Calculated properties

GGA-PBEsol run on Fe6Co2N, film with its surfaces parallel to the (101) planes, around 8 Å in thickness, indices relative to the ordered structure's axes, outermost Co exchanged for Mn finished: mean distance to the nearest neighbour = 2.001 Å, height between the outermost atoms = 6.789 Å, distance from a replaced site to the nearest atom of the rest of the film = 2.508 Å